First-principles data

When the reaction Hf(NMe2)4 → C8H23HfN4* + H* (by C-H scission; Hf(NMe2)4 = tetrakis(dimethylamido)hafnium) at a full inhibitor layer of (3-aminopropyl)triethoxysilane (bound by APTES → SiC7H18NO2* + C2H5O*; 1.3 per nm²) on bare W(110) surface (1.48 nm² periodic slab, gas held at 10 Pa) is calculated with transition-state theory on r2SCAN+rVV10 (remark: not checked against measurements; the reference layer relaxed to a lower form; with estimated vibrations), the log₁₀ of the Arrhenius prefactor for the surface reaction starting from the adsorbed state, in s⁻¹, at 250 °C is 8.5 and the base-10 logarithm of the unimolecular rate constant from the adsorbed state in s⁻¹ at 250 °C is -6.1.

We ran ωB97M-V//r2SCAN+rVV10 on the reaction O-H* + HfCpCl3 → O-Hf(C5H5)Cl2* + HCl (HfCpCl3 = trichloro(cyclopentadienyl)hafnium) at a full inhibitor layer of butanethiol (bound by BuSH + OH* → C4H9S* + H2O; 3.3 per nm²) on OH-terminated amorphous HfO$_{2}$ (6.7 OH nm⁻²) (supercell area of 1.19 nm²) (remark: not checked against measurements; from a constrained structure, not a true saddle; one patch of a glass that a learned potential made) and found that its apparent barrier (transition state vs. separated reactants) is -0.50 eV, its activation barrier relative to the adsorbed state is 1.07 eV and its transition-state destabilization by the inhibitor (positive if raised), inhibited minus uninhibited surface at their respective best sites is 0.67 eV.

When RuO4 adsorbed on a full inhibitor layer of (dimethylamino)dimethyl(octyl)silane (bound by SiMe2(nOct)(NMe2) + H* → SiC10H23* + C2H7N; 2.8 per nm²), less one molecule per cell, on OH-terminated amorphous SiO$_{2}$ (4.1 OH nm⁻²) (1.45 nm² periodic slab, gas held at 10 Pa) is calculated with transition-state theory on r2SCAN+rVV10 (remark: not checked against measurements; a better pose may have been missed; one patch of a glass that a learned potential made; the reference layer relaxed to a lower form; the slab has a lower form; with estimated vibrations), the log10(equilibrium coverage) of the molecularly adsorbed species at 250 °C, as a fraction of sites and with reactions neglected is -7.9.

We ran transition-state theory on rev-vdW-DF2//r2SCAN+rVV10 on the reaction Mo(cht)(CO)3 → C10H7MoO3* + H* (by C-H scission, on the surface's metal atoms; Mo(cht)(CO)3 = tricarbonyl(cycloheptatriene)molybdenum) at a full inhibitor layer of pyridine (bound by pyridine → C5H4N* + ½ H2; 4.5 per nm²) on clean TiN (100) facet (1.78 nm² periodic slab, gas held at 10 Pa) (remark: not checked against measurements; a higher saddle may lie on the way; its electronic state is in doubt; other bonds change too; with estimated vibrations) and found that its log10 of the site-normalized net reaction rate in s⁻¹ at 150 °C, with competing channels neglected is -35.7, its log10 of the site-normalized net reaction rate in s⁻¹ at 250 °C, with competing channels neglected is -29.5 and its log10 of the site-normalized net reaction rate in s⁻¹ at 350 °C, with competing channels neglected is -25.3.

We ran transition-state theory on r2SCAN+rVV10 on MoCl5 adsorbed on a full inhibitor layer of aniline (bound by aniline → C6H6N* + ½ H2; 4.0 per nm²), less one molecule per cell, on ruthenium (0001) surface with an ordered (2×2) oxygen adlayer in hcp hollows at 1/4 monolayer coverage (1.76 nm² periodic slab, gas held at 10 Pa) (remark: not checked against measurements; with estimated vibrations) and found that its log10(equilibrium coverage) of the molecularly adsorbed species at 400 °C, as a fraction of sites and with reactions neglected is 0.0.

When the reaction Ta(NtBu)(NMe2)3 → C10H26N4Ta* + H* (by C-H scission; Ta(NtBu)(NMe2)3 = (tert-butylimido)tris(dimethylamido)tantalum) at a full inhibitor layer of butanethiol (bound by BuSH → C4H9S* + ½ H2; 6.1 per nm²) on bare Cu(111) surface (1.48 nm² periodic slab, gas held at 10 Pa) is calculated with transition-state theory on optB88-vdW//r2SCAN+rVV10 (remark: not checked against measurements; a surface atom is drawn up, over an unknown barrier; from a constrained structure, not a true saddle; with estimated vibrations), the base-10 logarithm of the unimolecular rate constant from the adsorbed state in s⁻¹ at 250 °C is -23.6.

When the reaction Ru(tmm)(CO)3 → C7H5O3Ru* + H* (by C-H scission; Ru(tmm)(CO)3 = tricarbonyl(trimethylenemethane)ruthenium) at a full inhibitor layer of acetic acid (bound by AcOH → C2H3O* + O* + ½ H2; 3.9 per nm²), less one molecule per cell, on bare Mo(110) surface (1.54 nm² periodic slab, gas held at 10 Pa) is calculated with transition-state theory on optB88-vdW//r2SCAN+rVV10 (remark: not checked against measurements; assumes that the H is carried off; no path to this product was searched; with estimated vibrations), the log10 of the site-normalized net reaction rate in s⁻¹ at 150 °C, with competing channels neglected is -5.6, the log10 of the site-normalized net reaction rate in s⁻¹ at 250 °C, with competing channels neglected is -5.1 and the log10 of the site-normalized net reaction rate in s⁻¹ at 350 °C, with competing channels neglected is -4.7.